Computed values

Formula; System; Functional; Remark; ¹⁷O C_Q [MHz]; Asymmetry parameter η of the electric field gradient tensor
amorphous InGaZnO4 (cooled at 270 K/ps); "O atom (neighbours Zn at 1.98 Å (which has 5 O), In at 2.05 Å (4 O), In at 2.13 Å (5 O); 2.74 Å from the defect) at interstitial H (charge -1; as H on metal; nearest metals Zn at 1.7 Å, In at 1.9 Å, Ga at 2.9 Å, In at 3.1 Å and Ga at 3.5 Å)"; LAK on r2SCAN geometries; "such values missed their lab check; a learned potential made the glass; usually not the lowest form at this charge; includes a lasting rearrangement of the glass"; 5.37; 0.71